First-principles data

CsLaSeTe (R3m) was studied in PET-OMat-S (machine-learned potential), where its E_form equals -1.7 eV per atom.
MoPtNi₂ (I4/mmm) was studied in HSE06, where its electronic density of states near the Fermi level (within about 0.2 eV) equals 0.540 states/eV per atom and its ⟨v_F⟩ equals 5.024 10⁵ m/s.
Within HSE06, Rb₂H₂S (I4/mmm) is found to have a theoretical electronic band gap of 4.0 eV.
Within HISS, InGaSeS (Pm) is found to have a directionally averaged hole effective mass (harmonic mean) of 0.773 m0, a Hill shear modulus of 7.80 GPa, an aggregate Young's modulus Y (VRH) of 19.66 GPa, an ω_max(Γ) of the simulation cell of 418.8 cm⁻¹, an enthalpy of mixing ΔH_mix from the P21/m end members InGaS₂ and InGaSe₂ of 6.279 meV/atom and an isotropic Poisson ratio (VRH) of 0.261.